HfMn<sub>5</sub>O<sub>6</sub> (P-6) by DFT (PBEsol) (remark: not the ground state) -> electronic DOS in a window of about ±0.4 eV centered on the Fermi energy 0.665 states/eV per atom, spin polarization near the Fermi level 23.38 %, largest local spin magnetic moment μ<sub>spin</sub> 4.171 μ_B
PdSi (Pmmn) by DFT (PBE) -> electronic DOS in a window of about ±0.4 eV centered on the Fermi energy 0.217 states/eV per atom